First-principles data

| Compound | Space group | Functional | mh* (harmonic average over directions) [mₑ] | Hill-averaged shear modulus GH [GPa] | Young's modulus (Voigt–Reuss–Hill average) [GPa] | Elastic stiffness c11 [GPa] | Elastic stiffness c12 [GPa] |
|---|---|---|---|---|---|---|---|
| Al2PbBr6 | R3 | DFT-LDA | 0.944 | 6.00 | 15.39 | 23.25 | 6.70 |